Calculated properties

Formula  Space group  System  Theory  Remark  Energy relative to the ordered Pc structure [meV per atom]
triclinic TaNbP2  P1  Cm order  PET-MAD-S 1.6+D3(BJ) (machine-learned potential)  -  -2.855
MgZn3O4  Cc  -  PBEsol+D3(BJ)  doubtful: it includes the strain energy of another functional's geometry  0.120